DFT results

Ag$_2$Al$_2$TeS$_3$ (space group No. 5) was studied in DFT-HSE06, where its calculated bandgap equals 2.60 eV.

Ho$_2$Zn (space group No. 139) was studied in vdW-DF3-opt2, where its formation energy from the elements equals -0.24 eV per atom.

CoAl$_2$O$_4$ (space group No. 227) was studied in r2SCAN+U, where its formation energy from the elements equals -2.83 eV per atom. Experimentally, it has a formation enthalpy of -1946.8 kJ/mol (cubic, 298 K).

Within PBEsol, with HSE06's band energies, Cd$_3$In$_2$S$_6$ (space group No. 146) is found to have a hole mobility weighted by the density-of-states effective mass to the power 3/2 of 39 cm² V⁻¹ s⁻¹ and a basal-plane hole mobility (tetragonal, trigonal or hexagonal crystal) of 6 cm² V⁻¹ s⁻¹.

Within r2SCAN+rVV10, Ta8Ir (space group I4/mmm) is found to have a shear elastic modulus of 70 GPa and an elastic modulus of 190 GPa.

Nb$_2$Se (space group No. 12) was studied in DFT-r2SCAN, where its lowest principal value of ρ$_e$-ph at room temperature from the r2SCAN functional equals 89.27 μΩ cm.

Li4ThPt2 (space group P42/mnm) was studied in DFT-r2SCAN, where its density ρ equals 8.81 g/cm^3, its energy above the lowest-energy combination of other phases equals 10 meV atom⁻¹, its crystal binding energy relative to isolated atoms equals 4.01 eV per atom and its density of states at the Fermi level equals 0.44 per eV per atom.

Within r2SCAN+D4, for the best-conducting or the mean polarisation, Bi3Se4 (space group R-3m) (remark: above a zero of ε1 at 1.23 eV that is too damped to count) is found to have a lowest plasmon excitation energy (polarization-averaged or polarized along the best-conducting direction) of 7.43 eV.

CaBi$_2$Se$_4$ (space group No. 166) (temperature: 900, bands: hse06, carriers: electrons, doping: 19) was studied in strained cells' levels (r2SCAN, without spin-orbit coupling), where its electron deformation potential equals 3.6 eV.

NaHf3N4 (space group P63/mmc) was studied in DFT-PBEsol, where its density ρ equals 10.46 g/cm^3, its energy above the lowest-energy combination of other phases equals 25 meV atom⁻¹ and its density of states at the Fermi level equals 0.16 per eV per atom.

Within DFT-r2SCAN, CrPt$_5$ (space group No. 65) is found to have a formation energy from the elements of -0.24 eV per atom.

Within r2SCAN, for the best-conducting or the mean polarisation, Lu$_2$AsTe (space group No. 166) (wavelength: 633, thickness: 10) (remark: above a zero of ε1 at 1.52 eV that is too damped to count) is found to have a lowest plasmon excitation energy (polarization-averaged or polarized along the best-conducting direction) of 16.98 eV.

Within r2SCAN+U, KGdCuO3 (space group Immm) is found to have a net magnetic moment μ of 0.00 μ_B/atom.

Within PBE0, scheelite-type ZrGeO$_4$ is found to have a static dielectric constant κ of 16.5.

Hf$_3$SiO$_8$ (space group No. 215) was studied in DFT-r2SCAN, where its calculated bandgap equals 4.81 eV.

Within G0W0@r2SCAN (with r2SCAN's spin-orbit coupling added), Mg$_3$ZnO$_4$ (space group No. 221) is found to have a calculated spin-orbit-corrected G0W0 minimum direct gap of 6.41 eV and a calculated difference between the direct and fundamental band gaps (G0W0+SOC) of 1.27 eV.